Simulation summary

Co2MnSc6O12 [I41/amd]; r2SCAN+U+rVV10; average volume per atom: 12.0 A^3/atom
CrVO4-type indium phosphate; G0W0 with the Bethe-Salpeter equation (from r2SCAN); lowest direct excitonic transition energy from G₀W₀ and the Bethe–Salpeter equation: 5.53 eV; computed Eb of the optical-gap exciton: 0.50 eV
YPt6O8 [Pm-3, cubic]; r2SCAN (remark: with spin-orbit coupling); energy relative to competing phases: 52 meV atom⁻¹
Sc2CoIrSi2 [Pmc21, orthorhombic]; r2SCAN; computed E_gap: 0.00 eV
La13Ga12(001) surface [Immm, orthorhombic]; r2SCAN+rVV10; workfunction: 2.74 eV
CuCoTe2 [P3m1, trigonal]; r2SCAN+rVV10; average volume per atom: 21.1 A^3/atom
Pt6Ag2Sn8H [P-1, triclinic], spin-restricted; r2SCAN; average volume per atom: 20.0 A^3/atom
AgTiF7 [P2/c, monoclinic]; r2SCAN+rVV10; heat of formation: -2.50 eV per atom